Calculations on CuGeAsTe (001) in C2/m with the study of adsorption in HSE06+D4 (starting from r²SCAN+rVV10's structures) yield an E_ads of COOH (HSE06+D4) of -0.96 eV, an E_ads of HCOO (HSE06+D4) of -0.87 eV and a ΔEad(COOH) − ΔEad(HCOO) from D4-corrected HSE06 of -0.08 eV.